Simulation summary

Compound & System & Theory & Remark & Average metal–oxygen bond distance for surface O bonded to 4 cations [angstrom] & avg. Bader charge of surface O (CN = 4) [e] \\
\hline
substrate-free film with 6 layers of cations cut parallel to (001) from a theta-phase Al$_2$O$_3$ crystal (C2/m) & orientation given in the axes of a 11.8 × 2.9 × 5.6 Å cell, both faces clean & r2SCAN+rVV10 & not checked against measurements & 1.98 & -1.68 \\